DFT results

1. AlFe₃O₆ (Pna2₁): r2SCAN+U formation energy per atom -2.09 eV atom⁻¹
2. RuZrCoO₆ (P2₁/c): r2SCAN+U formation energy per atom -1.97 eV atom⁻¹
3. InMnYO₅ (Cm): r2SCAN+U formation energy per atom -2.49 eV atom⁻¹
4. MgO: r2SCAN+rVV10 formation energy per atom -3.03 eV atom⁻¹ [experimental value: formation enthalpy -601.49 kJ/mol (periclase, 298 K, calorimetry)]
5. Ta₂TiO₇ (P2₁/c): r2SCAN+rVV10 formation energy per atom -3.18 eV atom⁻¹
6. MnFeVF6 (C2): r2SCAN+U formation energy per atom -2.79 eV atom⁻¹
7. InAuTe₂ (P4₂/mbc): r2SCAN+rVV10 formation energy per atom -0.21 eV atom⁻¹
8. Re₂MoNaO₆ (P1̄), spin-unpolarized: r²SCAN formation energy per atom -1.76 eV atom⁻¹